Simulation summary

Hf2GaC (R3m) / DFT-r2SCAN / E_f -0.84 eV/atom
monoclinic ordered Lu₂Te₀.₅S₂.₅ (Pm, #6) / vdW-DF2 / E_f -2.03 eV/atom
rhombohedral SnPb₄STe₄ (R3̄m, #166) / AM05 (remark: doubtful: it includes the strain energy of another functional's geometry) / E_f -0.37 eV/atom
BiSbTi4O11 (Cm) / BEEF-vdW / E_f -2.57 eV/atom
Ti4Cu (I4/mmm) / DFT-HSE06 / E_f -0.01 eV/atom
orthorhombic Ir₃Ru₃Ti₃CdMg₂ (Imm2, #44) / DFT-r2SCAN / E_f -0.53 eV/atom
orthorhombic zirconium titanium lead sulfide (ZrTiPbS₂) (Cmcm, #63) / DFT (LDA) / E_f -0.96 eV/atom
LiMg2AlO4 (I-42m) / AM05 (remark: doubtful: it includes the strain energy of another functional's geometry) / E_f -2.60 eV/atom
tetragonal NbHf₃CN₃ (I4mm, #107) / DFT (LDA) (remark: doubtful: it includes the strain energy of another functional's geometry) / E_f -1.77 eV/atom
rhombohedral rubidium mercury phosphide (Rb₄HgP₂) (R3̄m, #166) / PET-OMAD-S (machine-learned potential) / E_f -0.35 eV/atom
monoclinic La-Pd-Sn compound La₂PdSn₃ (Cm, #8) / DFT-HSE06 (remark: doubtful: it includes the strain energy of another functional's geometry) / E_f -0.89 eV/atom
orthorhombic In₃AsS₂ (Immm, #71) / MS-PBEl / E_f -0.29 eV/atom
chalcopyrite-type ZGP / TM / E_f -0.15 eV/atom [experiment: formation enthalpy = -96.7 kJ/mol]
monoclinic P₂Te₅ (C2/m, #12) / optB86b-vdW (remark: doubtful: it includes the strain energy of another functional's geometry) / E_f 0.14 eV/atom
monoclinic Cd₆Se₄TeS (Cm, #8) / PET-OMat-S (machine-learned potential) / E_f -0.59 eV/atom
tetragonal W-Ni-Mg-Zn compound WNi₃MgZn (I4/mmm, #139) / optB88-vdW / E_f -0.17 eV/atom
K4SSe (C2/m) / DFT (LDA) (remark: doubtful: it includes the strain energy of another functional's geometry) / E_f -1.01 eV/atom
tetragonal yttrium tin nitride (Y₄Sn₂N) (I4/mmm, #139) / DFT-HSE06 (remark: doubtful: it includes the strain energy of another functional's geometry) / E_f -1.13 eV/atom
monoclinic InB₃Sb₄ (Cm, #8) / AM05 (remark: doubtful: it includes the strain energy of another functional's geometry) / E_f 0.47 eV/atom
monoclinic strontium pyroniobate (C2/m, #12) / DFT-r2SCAN / E_f -3.13 eV/atom
monoclinic ordered Ge₀.₂Si₀.₈C (Cm, #8) / DFT-HSE06 / E_f 0.68 eV/atom
Hf4AsGeN2 (P-6m2) / LAK (remark: doubtful: it includes the strain energy of another functional's geometry) / E_f -1.16 eV/atom
monoclinic MoGeSi (C2/m, #12) / OFR2 (remark: doubtful: it includes the strain energy of another functional's geometry) / E_f -0.26 eV/atom
Y2Au3Si (R-3m) / DFT (LDA) / E_f -0.66 eV/atom
rhombohedral rubidium sodium bismuth bromide (RbNa₂BiBr₆) (R3, #146) / DFT-r2SCAN / E_f -1.57 eV/atom
Mg3Zn2Te5 (I-4m2) / SevenNet-l3i5 (machine-learned potential) / E_f -0.71 eV/atom
orthorhombic Ni-Sc compound NiSc (Cmcm, #63) / SevenNet-l3i5 (machine-learned potential) / E_f -0.50 eV/atom [experiment: NiSc (phase not stated): formation enthalpy = -89.3 kJ/mol (298 K, high temperature calorimetry)]
monoclinic Ga₂B₂As₂PSb (P2, #3) / DFT-PBEsol / E_f 0.07 eV/atom
BaLuB2O6 (R-3) / DFT-r2SCAN / E_f -2.93 eV/atom
cubic titanium aluminum carbide (Ti₆Al₂C) (Fm3̄m, #225) / MS-PBEl / E_f -0.42 eV/atom
tetragonal barium hafnium nitride (BaHfN₂) (P4/nmm, #129) / PET-MAD-S 1.6 (machine-learned potential) / E_f -1.62 eV/atom
tetragonal barium ruthenium nickel arsenide (BaRuNiAs₂) (I4̄m2, #119) / r²SCAN+rVV10 / E_f -0.75 eV/atom